Computed values

r2SCAN+rVV10 run on HfSrAlTiOx glass (Hf:Sr:Al:Ti = 30:29:21:20) (remark: a learned potential made the glass) finished: mass density (ρ) = 5.568 g/cm³, E-modulus = 95.128 GPa, mean cation coordination number = 5.803, avg. bond length = 2.185 Å, energy of formation ΔEf = -3.456 eV atom⁻¹
r2SCAN+rVV10 run on Ge–Te glass (26 at.% Ge and 74 at.% Te) (remark: a learned potential made the glass) finished: mass density (ρ) = 5.412 g/cm³, E-modulus = 19.979 GPa, CN_avg = 2.607, avg. bond length = 2.701 Å, energy of formation ΔEf = 0.072 eV atom⁻¹
r2SCAN+rVV10 run on In-Zn-O glass (cation ratio In:Zn = 92:8) (remark: a learned potential made the glass) finished: mass density (ρ) = 6.783 g/cm³, E-modulus = 103.523 GPa, mean cation coordination number = 5.440, avg. bond length = 2.150 Å, energy of formation ΔEf = -1.745 eV atom⁻¹
r2SCAN+rVV10 run on AlBSiOx glass (Al:B:Si = 69:16:15) (remark: a learned potential made the glass) finished: mass density (ρ) = 2.869 g/cm³, E-modulus = 126.002 GPa, mean cation coordination number = 4.273, avg. bond length = 1.737 Å, energy of formation ΔEf = -3.053 eV atom⁻¹